[PBEsol] GeSi11 [P3m1, trigonal]: bulk modulus = 92 GPa
[PBEsol] ordered ZnSe0.5Te0.5 [P2, monoclinic]: bulk modulus = 62 GPa